Calculated properties

L10 NiFe, (001) plane strained biaxially by -1%
functional: EAM (force field)
lowest Γ-point phonon frequency excluding acoustic modes (imaginary reported as negative): 195.7 1/cm

tetragonal Mg-Au-Pd compound Mg₆AuPd in No. 123
functional: EAM (force field)
lowest Γ-point phonon frequency excluding acoustic modes (imaginary reported as negative): 70.75 1/cm